Si dangling bond (backed by three Si) with P in place of the Si near the interface of SiO2 on Si0.75Ge0.25(001) strained to Si, 0.8 Å into the Si0.75Ge0.25 from interface 2 / r2SCAN (remark: one site in one model; shallow levels aren't counted) / charge state stable throughout the band gap of Si0.75Ge0.25: 0.00 e